{"formula": "Nb3W3C5", "sg": "Cm", "xc": "DFT (PBEsol)", "remark": "doubtful: it includes the strain energy of another functional's geometry", "energy of formation [eV/atom]": -0.30}
{"formula": "ordered CsAuBr1.5Cl1.5", "sg": "Fmm2", "xc": "vdW-DF2", "remark": "doubtful: it includes the strain energy of another functional's geometry", "energy of formation [eV/atom]": -1.24}
{"formula": "TaW", "sg": "Cmmm", "xc": "DFT (PBE)", "energy of formation [eV/atom]": -0.05}
{"formula": "Ta2NbW3C5", "sg": "P1", "xc": "DFT (r2SCAN)", "energy of formation [eV/atom]": -0.30}
{"formula": "GaAl2As3", "sg": "I-4m2", "xc": "DFT (r2SCAN)", "remark": "doubtful: it includes the strain energy of another functional's geometry", "energy of formation [eV/atom]": -0.57}
{"formula": "ordered Hf0.5Ti0.5Si", "sg": "Pmn21", "xc": "DFT (r2SCAN)", "remark": "doubtful: it includes the strain energy of another functional's geometry", "energy of formation [eV/atom]": -0.81}
{"formula": "PdNiGeSi", "sg": "Pmc21", "xc": "SevenNet-0 (machine-learned potential)", "energy of formation [eV/atom]": -0.46}
{"formula": "ZrSnO4", "sg": "I41/a", "xc": "DFT (PBE)", "energy of formation [eV/atom]": -2.44}
{"formula": "SnGe4C", "sg": "Cm", "xc": "PBE+D3(BJ)", "remark": "doubtful: it includes the strain energy of another functional's geometry", "energy of formation [eV/atom]": 0.43}
{"formula": "Rb4MoSe4", "sg": "P-43m", "xc": "PET-OMat-S (machine-learned potential)", "energy of formation [eV/atom]": -0.82}
{"formula": "ordered Cd0.5Mg0.25Hg0.25S0.5Te0.5", "sg": "Cm", "xc": "PET-OMat-S+D3(BJ) (machine-learned potential)", "energy of formation [eV/atom]": -0.54}
{"formula": "Ag8SO3", "sg": "F-43m", "xc": "PBE+D3(BJ)", "remark": "doubtful: it includes the strain energy of another functional's geometry", "energy of formation [eV/atom]": 0.00}